gas-phase ion-pair formation e⁻ + SiMe3(OCH2CF3) → SiMe2(OCH2CF3)⁺ (rearranged) + CH3⁻ + e⁻ | B2GP-PLYP-D3(BJ)//ωB97X-D3(BJ) (remark: not checked against measurements) | thermochemical threshold at 0 K 9.91 eV